Calculations on orthorhombic Hf4Fe4Cu2Rh2AlIn3 in Fmm2, No. 42 (+0.5% biaxial strain in the (001) plane) with CHGNet 0.3.0 (machine-learned potential) yield an energy relative to the unstrained cell of 0.272 meV/atom and a mean in-plane stress, positive in tension of 0.559 GPa.
With rev-vdW-DF2, we obtain for monoclinic CrBi3Se6S2 in C2/m, No. 12 (on the lattice of CrSb3Se6S2) a theoretical band gap of 0.0 eV.